crystal & symmetry & method & volume [Å³/atom] \\
\hline
Au2Pd3Ac & P6/mmm & r2SCAN meta-GGA & 20 \\
CuTl2KCl5 & I4cm & r2SCAN+U+rVV10 & 26 \\